crystal, space group, theory, remark, net magnetic moment [μB per atom]
Ca3Pd2Zn3, Cmcm, r2SCAN, -, 0.00
Ni2Te, Cmcm, r2SCAN+rVV10, the magnetic order is undecided, 0.00
V2RuPt, I4/mmm, r2SCAN, -, 0.00
TiMoC2, R-3m, r2SCAN+rVV10, -, 0.00
TiRh2Sn2, P-3m1, r2SCAN, -, 0.00
As16S17, P2, r2SCAN+rVV10, -, 0.00
ordered In0.75Al0.25N, Cm, r2SCAN, -, 0.00
zincblende magnesium telluride, -, r2SCAN, -, 0.00
Rb2Cr2O7, P-1, r2SCAN, -, 0.00
Sc3ZnO, Pm-3m, r2SCAN+rVV10, -, 0.00
Pd72PtSi23, P1, r2SCAN, -, 0.00
OsSi, Pm-3m, r2SCAN, -, 0.00
NaCaBr3, R-3, r2SCAN+rVV10, -, 0.00
CaZnSn, P63mc, r2SCAN, -, 0.00
Ca5Sn2As6, Pbam, r2SCAN+rVV10, -, 0.00
Hf2NbIn, P4/mmm, r2SCAN+rVV10, -, 0.00
SrRh4Bi12, Im-3, r2SCAN+rVV10, -, 0.00
CuMnTe4O10, P42/nbc, r2SCAN+U, the magnetic order is undecided, 0.00
CaIrP, I41md, r2SCAN, -, 0.00
HoPtIn, P-62m, r2SCAN, 4f moments left out, 0.00
double perovskite Sr2CoNbO6, Fm-3m, r2SCAN+U, -, 0.00
TbCl2F, C2/c, rev-vdW-DF2, 4f moments left out, 0.00
Pd2In, Pnma, PBEsol, -, 0.00
Nd2AlGe6, C2/m, r2SCAN, 4f moments left out, 0.00